| crystal | space group | case | method | remark | result |
|---|---|---|---|---|---|
| CaCo$_{2}$P$_{2}$ | P3$_{2}$21 | - | evGW@r²SCAN | - | calculated largest gap near E$_{F}$ 0.622 eV; calculated energy gap between occupied and unoccupied states 0.622 eV |
| Cs$_{2}$KRbTe$_{6}$ | Cm | - | vdW-DF-cx | - | formation energy from the elements -0.9 eV/atom |
| Ti$_{2}$Pt$_{3}$Ni$_{3}$ | Pmmm | neutral Ti-on-Pt antisite defect (TiPt) (next to 6 Ni, 2 Pt and 4 Ti), cell size N$_{atoms}$ = 32 | r²SCAN | - | density of states within about 0.4 eV of the Fermi energy 0.520 states/eV per atom; spin polarization around the Fermi energy 4.42 %; net μ$_{spin}$ per cell 1.597 Bohr magnetons; maximum spin magnetic moment on a single atom 0.603 Bohr magnetons |
| NaBaHgSb | F$\bar{4}$3m | neutral Hg-site vacancy (VHg), supercell size: 32 atoms, reference: pure elements | r²SCAN+rVV10 | doubtful: it includes the strain energy of another functional's geometry | formation energy 0.4 eV |
| NiAs-type palladium monotelluride | - | - | WC | - | density of states within about 0.4 eV of the Fermi energy 0.502 states/eV per atom |
| Pt$_{5}$Au(110) slab | P4/mmm | 5.9 Å thick layer | HSE06 | - | work function Φ 5.6 eV |
| scheelite-type UGeO$_{4}$ | - | - | HSE06 | doubtful: it includes the strain energy of another functional's geometry | formation energy from the elements -2.6 eV/atom |
| Mg4Sn3 | Immm | (100) surface, 6.5 Å film | PBEsol | - | density of states within about 0.2 eV of the Fermi energy 0.443 states/eV per atom |
| MgCd3S3Te | Cm | Sb substituting for Te (next to 3 Cd and 1 Mg), 1 in 4 | PBEsol+D3 | doubtful: it includes the strain energy of another functional's geometry | ΔE$_{sub}$ 1.5 eV |
| ScZr$_{3}$Cu$_{4}$(110) slab | P4/mmm | 6.8 Å thick layer | HSE06 | doubtful: it includes the strain energy of another functional's geometry | E$_{surf}$ 1.6 J m-2 |
| MgPt6Bi | P4/mmm | neutral Mg vacancy, 32-atom cell, from the pure elements | PET-OMat-S (machine-learned potential) | - | formation energy 3.1 eV |
| TiCuAl$_{2}$ | P1 | neutral Al-site vacancy (VAl) (next to 9 Al and 3 Cu), supercell size: 36 atoms, reference: pure elements | r²SCAN | - | formation energy 1.5 eV |
| LuAlB$_{2}$O$_{6}$ | R$\bar{3}$ | N incorporated on the O sublattice (NO), sublattice concentration 1/24 | PBE0-1/3 | - | calculated energy gap between occupied and unoccupied states 5.222 eV; net μ$_{spin}$ per cell 1 Bohr magnetons; maximum spin magnetic moment on a single atom 0.497 Bohr magnetons |
| ordered Ge$_{0.875}$Si$_{0.125}$ | Pm | P incorporated on the Ge sublattice (PGe) (site 7 of 7), sublattice concentration 1/28 | PET-OMat-S (machine-learned potential) | - | ΔE$_{sub}$ 0.1 eV |
| LiAlSi$_{2}$O$_{6}$ | C222 | neutral Al interstitial (Al$_\text{i}$), supercell size: 40 atoms, reference: pure elements | GAM | doubtful: it includes the strain energy of another functional's geometry | formation energy 5.6 eV |
| wurtz-stannite MgCu$_{2}$SiSe$_{4}$ | - | Cl incorporated on the Se sublattice (ClSe) (site 1 of 3), sublattice concentration 1/16 | B3LYP | - | calculated largest gap near E$_{F}$ 1.385 eV; calculated energy gap between occupied and unoccupied states 1.385 eV; net μ$_{spin}$ per cell 1 Bohr magnetons; maximum spin magnetic moment on a single atom 0.285 Bohr magnetons |
| Fe$_{3}$Pt$_{2}$Ni | P4/mmm | - | PBEsol | - | softest optical mode frequency at q = 0 (negative if unstable) 69.33 cm^-1 |
| thallium monofluoride (TlF) | - | (010)-cut slab, thickness t ≈ 9 Å | PBEsol | - | E$_{vac}$ − E$_{VBM}$ 5.5 eV |
| Ti3TaSn2 | P-3m1 | (10-10) surface, 16.1 Å film | vdW-DF-C09 | doubtful: it includes the strain energy of another functional's geometry | E$_{surf}$ 2.1 J m-2 |
| Si$_{7}$C$_{5}$Ge$_{2}$ | Imm2 | - | r²SCAN+SOC | - | density of states within about 0.4 eV of the Fermi energy 0.104 states/eV per atom |
| Ta4Mo | I4/m | (100) surface, 7.3 Å film | r²SCAN+D3(BJ) | - | E$_{surf}$ 3.5 J m-2 |
| Ti$_{3}$C$_{2}$N(010) slab | Immm | 4.3 Å thick layer | LDA | - | calculated electronic band gap 0.0 eV |
| TaW$_{3}$Mo$_{4}$ | P2/m | - | r²SCAN | - | avg. distance from W to its 8 NNs 2.745 Å |
| VMo$_{2}$NbSe$_{8}$ | P$\bar{6}$m2 | As incorporated on the Se sublattice (As$_\text{Se}$) (site 4 of 4), sublattice concentration 1/24 | r²SCAN | doubtful | density of states within about 0.4 eV of the Fermi energy 0.258 states/eV per atom; spin polarization around the Fermi energy 7.73 %; net μ$_{spin}$ per cell 5.146 Bohr magnetons |
| zinc aluminate spinel | - | Zr incorporated on the Zn sublattice (ZrZn), sublattice concentration 1/8 | r²SCAN | - | ΔE$_{sub}$ 2.1 eV |
| LuGe$_{2}$TaO$_{8}$ | I$\bar{4}$ | - | HSE06 | - | length of lattice vector a 4.843 Å; unit-cell edge length c 10.60 Å |
| Ga$_{2}$AlAsSe$_{3}$ | Cm | Hg incorporated on the Al sublattice (HgAl), sublattice concentration 1/6 | LDA | doubtful | net μ$_{spin}$ per cell 0.007 Bohr magnetons; maximum spin magnetic moment on a single atom 0.001 Bohr magnetons |
| TiNb$_{2}$TaC$_{4}$ | P4/mmm | neutral C-site vacancy (VC) (next to 4 Nb and 2 Ta), supercell size: 32 atoms, reference: pure elements | HSE06 | doubtful: it includes the strain energy of another functional's geometry | formation energy 0.1 eV |
| Fr$_{2}$Cs$_{2}$CuBr$_{3}$ | Cmmm | - | HSE06 | - | calculated electronic band gap 2.6 eV |
| La2Au4Ga3Si | P-4m2 | neutral N interstitial, 30-atom cell | PBEsol | - | density of states within about 0.4 eV of the Fermi energy 0.456 states/eV per atom |
| ordered In$_{0.2}$Ga$_{0.8}$P | R3m | - | revTPSS | - | calculated largest gap near E$_{F}$ 1.268 eV; calculated energy gap between occupied and unoccupied states 1.268 eV |
| ThCd$_{2}$ | P6/mmm | - | mBEEF | - | calculated electronic band gap 0.0 eV |